Simulation summary

r2SCAN gives substitutional N on an O site near the amorphous Al2O3/amorphous InGaZnO4 interface (2.5 Å into the amorphous InGaZnO4 from interface 1) (remark: one site in one model; one charge is only metastable; the glass itself may hold the carrier; includes a wider rearrangement of the stack; its depth differs with its charge; the same calculation in HSE06 missed its lab check) a +4/+3 CTL referenced to the VBM of amorphous InGaZnO4 of 2.36 eV.
HSE06 predicts that V_O with added N near the a-SiO2/a-InGaZnO4 interface (0.8 Å into the amorphous InGaZnO4 from interface 1) (remark: one site in one model; the glass itself may hold the carrier; includes a wider rearrangement of the stack; an unsure charge correction; this method missed its lab check) has a +5/0 CTL referenced to the VBM of amorphous InGaZnO4 of 2.25 eV and a +5/-1 CTL referenced to the VBM of amorphous InGaZnO4 of 2.24 eV.
HSE06 predicts that W_Ga with added F near the a-HfO2/a-InGaZnO4 interface (1.4 Å into the amorphous InGaZnO4 from interface 1) (remark: one site in one model; one charge is only metastable; the glass itself may hold the carrier; includes a wider rearrangement of the stack; not checked against measurements) has a +2/+1 CTL referenced to the VBM of amorphous InGaZnO4 of 3.19 eV.